PET-OMAD-S (machine-learned potential) predicts that CsCl-type PdMg (biaxially strained by +2% in the (001) plane) has an E_strain of 0.336 meV/atom and a half-trace of the in-plane stress tensor (compression negative) of 0.638 GPa.
MACE-MPA-0 (machine-learned potential) gives tetragonal HfWSi [I4mm] a volume per atom of 16 Å^3/atom.
DFT (LDA) predicts that trigonal TiSiC2 [P3m1] (ε_[11-20] = +2.25%, uniaxial) (remark: doubtful: the k-points may have missed a band edge, or a crossing of bands) has a hole effective mass (harmonic mean over directions) of 0.387 mₑ.
DFT-PBEsol predicts that cubic SnAg3 [Pm-3m] has a mass density of 10.10 g/cm3, an average nearest-neighbor distance of 2.951 Å, an a of 4.174 Å and an average of the 12 shortest interatomic distances from the Ag site of 2.951 Å. In the lab, SnAg3 (Pmmn) shows a density of 9.83 g/cm³ (aged filings).